DFT results

DFT (r2SCAN) gives Ag substituted at the Zr position in non-crystalline Ni50Zr50 (mean value over the sites sampled) (remark: this method missed its lab check; a learned potential made the glass; only 1 site gave a value; sites were chosen for an easy hop of the host's atom) an activation energy offset from zirconium self-diffusion by vacancy hopping (migration energy difference minus vacancy binding energy) of 0.31 eV.